NiCaCN [P4/nmm] by DFT (r2SCAN) -> E_form -0.61 eV per atom
VNb₃O₁₀ [P1] by DFT (r2SCAN) -> harmonic mean of the directional hole effective masses 3.071 m_0, ΔE_mix vs. C2/c Nb₂O₅ and C2/c V₂O₅ 10.35 meV per atom
CuPdIrTi (110) surface [F4̄3m], thickness t = 8.5 Å by DFT (PBEsol) -> calculated band-gap energy 0.00 eV
Al₈Fe₄Np [I4/mmm], Si on the Al site (Si_{Al}) (14-fold site), 6.25% Si doping by MS1 (remark: doubtful) -> average DOS within approximately ±0.4 eV of the Fermi level 0.795 states/eV per atom, spin polarization P close to the Fermi level -62.75 %, total spin magnetic moment of the cell 4.413 μ_B, largest atomic spin magnetic moment 3.720 μ_B
Hg₂Ag₂Pd₃ [C2/c] by PET-MAD-S 1.6 (machine-learned potential) -> E_form -0.15 eV per atom
CdK₂GeO₄ (100) surface [I4̄], thickness t = 11.8 Å by DFT (LDA) -> calculated band-gap energy 1.91 eV
PdRh₂Si₂ [P4/mbm], neutral Pd monovacancy (V_{Pd}), relative to the pure elements, supercell of 30 atoms by DFT (r2SCAN) (remark: doubtful: it includes the strain energy of another functional's geometry) -> E_form 1.09 eV
Sn₄MgTe₅ [R3̄m] by revTPSS (remark: doubtful: it includes the strain energy of another functional's geometry) -> E_form -0.43 eV per atom
TaAg₃Se₂Te₂ [Cmm2] by DFT (r2SCAN) -> lattice parameter along the a axis 8.692 angstrom, length of lattice vector b 9.234 angstrom, length of lattice vector c 6.325 angstrom
SnInSc₄C₂ (112̄0) surface [P6̄m2], thickness t = 6.6 Å by DFT (r2SCAN) -> WF 2.79 eV
Pd₅Cu₂ [C2/m] by PBEsol+DMFT -> calculated band-gap energy 0.00 eV
Mo₂VNb [Fm3̄m] by PET-MAD-S 1.6 (machine-learned potential) -> bulk modulus B 157 GPa